Computed values

Q: What does r2SCAN+SOC give for C4H16Cl2N2O10 (P2_1/c)?
A: The VB spin splitting is 0.00 meV, the α (VB spin splitting) is 0.00 eV Å, the spin splitting ΔCB is 0.00 meV and the spin-splitting strength α in the conduction band is 0.00 eV Å.

Task: estimate the r2SCAN+SOC result for KNaGa2Cl8 (R-3).
Answer: VB spin splitting 0.00 meV, α (VB spin splitting) 0.00 eV Å, spin splitting ΔCB 0.00 meV and spin-splitting strength α in the conduction band 0.00 eV Å

Task: estimate the r2SCAN+SOC result for C2H3ClCuN (Pnma).
Answer: VB spin splitting 0.00 meV, α (VB spin splitting) 0.00 eV Å, spin splitting ΔCB 0.00 meV and spin-splitting strength α in the conduction band 0.00 eV Å

Task: estimate the r2SCAN+SOC result for Ca2Pt3O8 (R-3m).
Answer: VB spin splitting 0.00 meV, α (VB spin splitting) 0.00 eV Å, spin splitting ΔCB 0.00 meV and spin-splitting strength α in the conduction band 0.00 eV Å

Task: estimate the r2SCAN+SOC result for Fr2AuBr (R-3m).
Answer: VB spin splitting 0.00 meV, α (VB spin splitting) 0.00 eV Å, spin splitting ΔCB 0.00 meV and spin-splitting strength α in the conduction band 0.00 eV Å

Q: What does r2SCAN+SOC give for RaAl2As2O7 (R32)?
A: The VB spin splitting is 6 meV and the spin splitting ΔCB is 9 meV.

Q: What does r2SCAN+SOC give for LiTlCeBr6 (P-31c)?
A: The VB spin splitting is 0.00 meV, the α (VB spin splitting) is 0.00 eV Å, the spin splitting ΔCB is 0.00 meV and the spin-splitting strength α in the conduction band is 0.00 eV Å.

Task: estimate the r2SCAN+SOC result for C7H6N2S3 (P2_1/c).
Answer: VB spin splitting 0.00 meV, α (VB spin splitting) 0.00 eV Å, spin splitting ΔCB 0.00 meV and spin-splitting strength α in the conduction band 0.00 eV Å

Task: estimate the r2SCAN+SOC result for delafossite LuAgO2 (R-3m).
Answer: VB spin splitting 0.00 meV, α (VB spin splitting) 0.00 eV Å, spin splitting ΔCB 0.00 meV and spin-splitting strength α in the conduction band 0.00 eV Å

Q: What does r2SCAN+SOC give for Na2PbMgO4 (P2/m)?
A: The VB spin splitting is 0.00 meV, the α (VB spin splitting) is 0.00 eV Å, the spin splitting ΔCB is 0.00 meV and the spin-splitting strength α in the conduction band is 0.00 eV Å.

Task: estimate the r2SCAN+SOC result for KNbBr6 (C2/c).
Answer: VB spin splitting 0.00 meV, α (VB spin splitting) 0.00 eV Å, spin splitting ΔCB 0.00 meV and spin-splitting strength α in the conduction band 0.00 eV Å

Task: estimate the r2SCAN+SOC result for RbPdVS4 (I4/mcm).
Answer: VB spin splitting 0.00 meV, α (VB spin splitting) 0.00 eV Å, spin splitting ΔCB 0.00 meV and spin-splitting strength α in the conduction band 0.00 eV Å

Q: What does r2SCAN+SOC give for BaSrTa2O7 (Immm)?
A: The VB spin splitting is 0.00 meV, the α (VB spin splitting) is 0.00 eV Å, the spin splitting ΔCB is 0.00 meV and the spin-splitting strength α in the conduction band is 0.00 eV Å.

Task: estimate the r2SCAN+SOC result for CsTlTiO3 (Cmcm).
Answer: VB spin splitting 0.00 meV, α (VB spin splitting) 0.00 eV Å, spin splitting ΔCB 0.00 meV and spin-splitting strength α in the conduction band 0.00 eV Å

Q: What does r2SCAN+SOC give for Sr5SiSb2 (Pnma)?
A: The VB spin splitting is 0.00 meV, the α (VB spin splitting) is 0.00 eV Å, the spin splitting ΔCB is 0.00 meV and the spin-splitting strength α in the conduction band is 0.00 eV Å.

Q: What does r2SCAN+SOC give for AgScS2 (R3m)?
A: The VB spin splitting is 0.00 meV, the α (VB spin splitting) is 0.10 eV Å and the spin splitting ΔCB is 0.00 meV.

Q: What does r2SCAN+SOC give for RaSrTa2O7 (Immm)?
A: The VB spin splitting is 0.00 meV, the α (VB spin splitting) is 0.00 eV Å, the spin splitting ΔCB is 0.00 meV and the spin-splitting strength α in the conduction band is 0.00 eV Å.

Task: estimate the r2SCAN+SOC result for CaBePF (P4/nmm).
Answer: VB spin splitting 0.00 meV, α (VB spin splitting) 0.00 eV Å, spin splitting ΔCB 0.00 meV and spin-splitting strength α in the conduction band 0.00 eV Å

Task: estimate the r2SCAN+SOC result for K2TlGaO4 (I-4).
Answer: VB spin splitting 0.00 meV and spin splitting ΔCB 0.00 meV

Q: What does r2SCAN+SOC give for Rb2TlInSe4 (I-4)?
A: The VB spin splitting is 5 meV, the α (VB spin splitting) is 0.14 eV Å and the spin splitting ΔCB is 0.00 meV.

Task: estimate the r2SCAN+SOC result for RbIn5S8 (C2/m).
Answer: VB spin splitting 0.00 meV, α (VB spin splitting) 0.00 eV Å, spin splitting ΔCB 0.00 meV and spin-splitting strength α in the conduction band 0.00 eV Å

Q: What does r2SCAN+SOC give for BiB4O6(OH)3 (P-1)?
A: The VB spin splitting is 0.00 meV, the α (VB spin splitting) is 0.00 eV Å, the spin splitting ΔCB is 0.00 meV and the spin-splitting strength α in the conduction band is 0.00 eV Å.

Task: estimate the r2SCAN+SOC result for LaPtO3 (C2/m).
Answer: VB spin splitting 0.00 meV, α (VB spin splitting) 0.00 eV Å, spin splitting ΔCB 0.00 meV and spin-splitting strength α in the conduction band 0.00 eV Å

Task: estimate the r2SCAN+SOC result for Tl2ThI2Br4 (C2/m).
Answer: VB spin splitting 0.00 meV, α (VB spin splitting) 0.00 eV Å, spin splitting ΔCB 0.00 meV and spin-splitting strength α in the conduction band 0.00 eV Å